First-principles data

* SrZn2AlSi(1 0 0) [I4mm], t_film = 4.2 Å: SG4 work function 3.34 eV
* Sr2Pt2In(1 0 0) [C2/c], t_film = 9.9 Å: PBEsol work function 2.87 eV
* LuPdAl [P-62m], (10-10) surface, 12.4 Å film: r²SCAN+rVV10 work function 3.47 eV
* SrRh2Zn, (11-20) film, about 11 Å thick (on the ordered crystal's own axes), with Ir for the outermost Rh: HISS work function 3.73 eV
* LaRhNiSnSb(1 0 0) [P4/nmm], t_film = 4.4 Å: PBEsol work function 3.88 eV
* Ir, (0001) film, about 13 Å thick, with Ru for the outermost Ir: PBEsol work function 5.20 eV
* Ca4Sn2N, (001)-oriented film, thickness: approx. 7 Å, indexing: ordered cell, substitution: Mg for outermost Ca: PBEsol work function 4.01 eV
* Y2ZrZn3(10-10) [P-3m1], t_film = 4.2 Å: PBEsol work function 3.17 eV
* Ti2AlC [R3m], (11-20) surface, 7.6 Å film: HSE06 work function 2.98 eV
* Ba2RuO2Se2(0 1 0) [C2/m], t_film = 6.0 Å: HSE06 (remark: doubtful) work function 3.07 eV
* CsK2Au2, (100)-oriented film, thickness: approx. 10 Å, indexing: ordered cell, substitution: Na for outermost K: r2SCAN work function 2.45 eV
* ZrNb3C2N2(1 1 0) [P4/mmm], t_film = 11.1 Å: SG4 work function 3.20 eV
* Co3Ni2Si5 [P4/mmm], (110) surface, 7.9 Å film: PBEsol work function 4.81 eV
* Ti2Pd2Sn(10-11) [R-3m], t_film = 11.1 Å: r2SCAN work function 3.93 eV
* YPdAs(1 0 0) [Pnma], t_film = 10.4 Å: rev-vdW-DF2 work function 2.69 eV
* La6GeTe5 [C2/m], (010) surface, 20.2 Å film: r2SCAN work function 2.76 eV
* BaPdGe2(11-20) [R-3m], t_film = 4.3 Å: HSE03+SOC work function 2.96 eV
* Sr4Sb2N(1 0 0) [I4/mmm], t_film = 12.6 Å: r²SCAN+SOC work function 3.43 eV
* Sc4NbCo5(1 1 0) [P4/mmm], t_film = 8.7 Å: PBEsol work function 3.94 eV
* Hf3CuC(1 1 0) [Cmcm], t_film = 12.6 Å: PBEsol work function 3.22 eV
* AgCuGa4(1 0 1) [P4/mmm], t_film = 3.4 Å: EV93 work function 3.73 eV
* PtN2 (platinum dinitride), (001)-oriented film, roughly 12 Å in thickness, outermost N sites occupied by P: PBEsol work function 5.13 eV
* IrPtNi3Al5(1 1 0) [P4mm], t_film = 8.2 Å: HSE06 work function 4.87 eV
* RuPt8(1 1 0) [I4/mmm], t_film = 11.7 Å: r2SCAN work function 5.65 eV
* LaPd5Ag2(1 0 0) [I4/mmm], t_film = 10.4 Å: AM05 work function 3.96 eV
* ZrVGe(0 0 1) [I4/mmm], t_film = 14.4 Å: r2SCAN work function 2.96 eV
* LaCoNiP2(1 0 0) [I-4m2], t_film = 5.7 Å: PBEsol work function 3.77 eV
* Hf2PbC [P63/mmc], (11-20) surface, 6.7 Å film: rev-vdW-DF2 work function 3.75 eV
* BaCuBiAs(1 0 0) [P4/nmm], t_film = 6.5 Å: LDA work function 3.83 eV
* LaCu2P2 [P4/nmm], (100) surface, 4.2 Å film: PBEsol work function 4.03 eV
* Sc3NiAl5(10-10) [P-62m], t_film = 11.6 Å: LDA work function 3.83 eV
* Mn2ZnC(11-20) [R3m], t_film = 7.0 Å: PBEsol work function 4.23 eV